First-principles data

1. ZnSc2TiO6 (R3): DFT (LDA) electron effective mass m* 1.81 m0